Gd3Al5O12 (Ia-3d): calculated and measured properties

Band gap
- calculated, HSE12s: 6.06 eV
- calculated, DFT (PBEsol): 3.55 eV
- calculated, r2SCAN meta-GGA: 4.81 eV
- calculated, r²SCAN+rVV10: 4.77 eV
- calculated, BEEF-vdW: 3.37 eV
- calculated, HSE06 hybrid DFT: 5.99 eV
- lab: 5.87 eV (optical gap, garnet, UV/vis absorption)

Density
- calculated, r2SCAN meta-GGA: 5.98 g/cm³
- calculated, r²SCAN+rVV10: 6.02 g/cm³
- calculated, DFT (PBEsol): 6.015 g/cm³
- calculated, BEEF-vdW: 5.78 g/cm³
- lab: 5.97 g/cm³ (garnet, theoretical (X-ray) density)
- lab: 5.95 g/cm³ (garnet)

Lattice constant a
- calculated, DFT (PBEsol): 12.08 Å
- lab: 12.133 Å (garnet)
- lab: 12.12 Å (garnet)
- lab: 12.113 Å (garnet, X-ray diffraction)